DFT results

DD-PBE0 on HSE06 geometries predicts that a vacancy of Al in α-Al2O3 [R-3c] (charge +1, spin 1, about C1 symmetry, nucleus: Al with 6 O at 1.81 to 2.00 Å, 1.93 Å from the atom with the most spin) (remark: the state is in doubt; the isotropic part lacks core polarization) has a ²⁷Al isotropic hyperfine coupling constant of -11.1 MHz and an axial part b of the aluminum-27 hyperfine interaction (A∥ = A_iso + 2b) of 0.66 MHz.